Computed values

MgTa₂O₆ (space group Pmn2₁), phosphorus substituting for oxygen (site 4 of 4), 1 in every 24 substituted by GGA-PBE → net spin magnetization integrated over the cell 1 μ_B, maximum local spin moment 0.232 μ_B
ScAlO₃ (space group R3c), germanium substituting for aluminum, 1 in every 8 substituted by mBJ → net spin magnetization integrated over the cell 1 μ_B, maximum local spin moment 0.461 μ_B
Ga₂S₂Te (space group I4₁md), neutral gallium vacancy, simulation box of 30 atoms by vdW-DF-cx (remark: doubtful: the moment doesn't fit the electron count, so bands are partly filled on this k-mesh) → net spin magnetization integrated over the cell 0.680 μ_B, maximum local spin moment 0.250 μ_B
GaBP₂ (space group R3m), neutral gallium vacancy, simulation box of 28 atoms by GGA-PBEsol (remark: doubtful) → net spin magnetization integrated over the cell 0.217 μ_B, maximum local spin moment 0.019 μ_B